* IrCl(CO)(ads) → Ir(CO)(ads) + Cl(ads) on the Ir(111) surface: harmonic transition-state theory on rev-vdW-DF2 (remark: this method missed its lab check on barriers) log10 of the forward rate constant in s⁻¹ (200 °C) 5.8, log10 of the forward rate constant in s⁻¹ (300 °C) 7.1, log10 of the forward rate constant in s⁻¹ (400 °C) 8.0, log10 of the backward rate constant in s⁻¹ (300 °C, per site at unit coverages) 10.7
* CH3CHCH2(ads) → CH2CHCH2(ads) + H(ads) on the Rh(111) surface: harmonic transition-state theory on rev-vdW-DF2 (remark: this method missed its lab check on barriers) log10 of the forward rate constant in s⁻¹ (200 °C) 9.9, log10 of the forward rate constant in s⁻¹ (300 °C) 10.4, log10 of the forward rate constant in s⁻¹ (400 °C) 10.7, log10 of the backward rate constant in s⁻¹ (300 °C, per site at unit coverages) 6.4, log10 of the reaction probability per collision from the gas (300 °C) 0.0
* β-Mo2N(001) surface reaction Mo(NH)(OH)(ad) + H(ad) → Mo(NH)(ad) + H2O(ad) (Mo/N termination): harmonic transition-state theory on optB88-vdW//rev-vdW-DF2 (remark: the same calculation in rev-vdW-DF2 missed its lab check on barriers; probably too high; only an estimate, as no saddle converged) log10 of the forward rate constant in s⁻¹ (200 °C, per site at unit coverages) -14.7, log10 of the forward rate constant in s⁻¹ (300 °C, per site at unit coverages) -9.3, log10 of the forward rate constant in s⁻¹ (400 °C, per site at unit coverages) -5.5
* dissociation of adsorbed cyclo[CCHCHCHCH] into cyclo[CCCHCHCH]* and H* on Mo(111): harmonic transition-state theory on rev-vdW-DF2 (remark: this method missed its lab check on barriers) log10 of the forward rate constant in s⁻¹ (200 °C) 10.8, log10 of the forward rate constant in s⁻¹ (300 °C) 11.1, log10 of the forward rate constant in s⁻¹ (400 °C) 11.4, log10 of the backward rate constant in s⁻¹ (300 °C, per site at unit coverages) 3.3